{"formula": "BaS3", "sg": "Aea2", "case": "(100) surface, 13.7 Å film", "xc": "LDA", "VBM depth below vacuum [eV]": 4.47}
{"formula": "InRhF₆", "sg": "#12", "case": "isolated sheet, 1-layer-thick film", "xc": "HSE06+D3", "VBM depth below vacuum [eV]": 8.94}
{"formula": "(112̄0)-oriented GaBP₂ surface", "sg": "#156", "case": "thickness t = 3.5 Å", "xc": "HSE06", "VBM depth below vacuum [eV]": 5.98}
{"formula": "(010)-oriented Ga₆P₅Sb surface", "sg": "#8", "case": "thickness t = 17.6 Å", "xc": "PBEsol", "VBM depth below vacuum [eV]": 4.74}
{"formula": "InI₂", "case": "thin (001)-oriented layer, film thickness ~11 Å", "xc": "PBEsol", "VBM depth below vacuum [eV]": 5.91}
{"formula": "(112̄0)-oriented GaAl₃BAs₅ surface", "sg": "#160", "case": "thickness t = 7.8 Å", "xc": "HSE06", "VBM depth below vacuum [eV]": 5.60}
{"formula": "GeAsSe", "case": "isolated sheet", "xc": "r2SCAN", "VBM depth below vacuum [eV]": 4.94}
{"formula": "(101̄0)-oriented Cs₃F₂Cl surface", "sg": "#164", "case": "thickness t = 11.4 Å", "xc": "r2SCAN", "VBM depth below vacuum [eV]": 5.59}
{"formula": "(100)-oriented Zn₃SSeTe surface", "sg": "#44", "case": "thickness t = 4.0 Å", "xc": "r²SCAN+D3(BJ)", "VBM depth below vacuum [eV]": 5.43}
{"formula": "ZrTi₂SnSe₈", "case": "neutral V(Ti) in a sheet, 24-site supercell", "xc": "mTASK", "VBM depth below vacuum [eV]": 6.04}
{"formula": "TeSe₂", "case": "isolated sheet", "xc": "r²SCAN+rVV10", "VBM depth below vacuum [eV]": 5.79}
{"formula": "(010)-oriented Ba₂HgAsSb surface", "sg": "#11", "case": "thickness t = 14.1 Å", "xc": "HSE06", "VBM depth below vacuum [eV]": 4.04}
{"formula": "(110)-oriented In₃NP₂ surface", "sg": "#36", "case": "thickness t = 11.5 Å", "xc": "r2SCAN", "VBM depth below vacuum [eV]": 5.40}
{"formula": "(010)-oriented ScAsTe surface", "sg": "#62", "case": "thickness t = 7.8 Å", "xc": "WC", "VBM depth below vacuum [eV]": 4.62}
{"formula": "Mo₂SeTe₃", "sg": "#12", "case": "isolated sheet, 1-layer-thick film", "xc": "r²SCAN+rVV10", "remark": "doubtful", "VBM depth below vacuum [eV]": 5.01}
{"formula": "(010)-oriented Ca₂ZrO₄ surface", "sg": "#55", "case": "thickness t = 19.6 Å", "xc": "LDA", "VBM depth below vacuum [eV]": 5.19}
{"formula": "TiSn₃S₂Se₆", "sg": "#8", "case": "isolated sheet, 1-layer-thick film", "xc": "MS-B86bl", "VBM depth below vacuum [eV]": 5.92}
{"formula": "(010)-oriented Sr₃As₂ surface", "sg": "#71", "case": "thickness t = 11.9 Å", "xc": "rev-vdW-DF2", "VBM depth below vacuum [eV]": 3.15}
{"formula": "(112̄0)-oriented KNaCu₂Te₂ surface", "sg": "#164", "case": "thickness t = 6.6 Å", "xc": "LDA", "VBM depth below vacuum [eV]": 4.52}
{"formula": "Sn₄TeS₇", "case": "neutral V(Sn) (next to 6 S) in a sheet, 36-site supercell", "xc": "r2SCAN", "remark": "doubtful", "VBM depth below vacuum [eV]": 6.45}
{"formula": "(100)-oriented IrSbS surface", "sg": "#29", "case": "thickness t = 12.1 Å", "xc": "r²SCAN+D3(BJ)", "VBM depth below vacuum [eV]": 5.07}
{"formula": "(001)-oriented Ba₂Ag₂S₂Se surface", "sg": "#12", "case": "thickness t = 5.9 Å", "xc": "HSE06", "VBM depth below vacuum [eV]": 4.76}
{"formula": "Mg2STe", "sg": "I-42d", "case": "(110) surface, 8.6 Å film", "xc": "TPSS", "VBM depth below vacuum [eV]": 5.87}
{"formula": "(110)-oriented In₂GaAlSe₆ surface", "sg": "#15", "case": "thickness t = 8.7 Å", "xc": "r2SCAN", "VBM depth below vacuum [eV]": 6.08}
{"formula": "(112̄0)-oriented LaAlWO₆ surface", "sg": "#149", "case": "thickness t = 10.1 Å", "xc": "LDA", "VBM depth below vacuum [eV]": 7.33}
{"formula": "(100)-oriented ScSeS surface", "sg": "#4", "case": "thickness t = 7.4 Å", "xc": "PBEsol", "remark": "doubtful: the cells may differ in a second way, such as a distortion that only some of them made, so their differences needn't come from the stated change", "VBM depth below vacuum [eV]": 4.57}
{"formula": "(110)-oriented CsHgBrI₂ surface", "sg": "#11", "case": "thickness t = 10.2 Å", "xc": "r2SCAN", "VBM depth below vacuum [eV]": 6.57}
{"formula": "RaAgSF", "sg": "P4/nmm", "case": "(100) surface, 4.3 Å film", "xc": "HSE06", "VBM depth below vacuum [eV]": 4.52}
{"formula": "(100)-oriented Pb₄CdS₃Se₂ surface", "sg": "#107", "case": "thickness t = 4.2 Å", "xc": "TPSS", "VBM depth below vacuum [eV]": 5.05}
{"formula": "Rb2CdF4", "sg": "I4/mmm", "case": "(001) surface, 6.9 Å film", "xc": "PBEsol+D3", "VBM depth below vacuum [eV]": 5.41}
{"formula": "In₂GaTeSe₂", "sg": "#8", "case": "isolated sheet, 2L", "xc": "rVV10", "remark": "doubtful", "VBM depth below vacuum [eV]": 5.19}
{"formula": "Cd5STe4", "sg": "Cm", "case": "(010) surface, 9.0 Å film", "xc": "r2SCAN", "VBM depth below vacuum [eV]": 5.67}